{"formula": "Hf2ZrTiSi4", "sg": "Pm", "xc": "PET-MAD-S 1.6 (machine-learned potential)", "K_0 [GPa]": 136}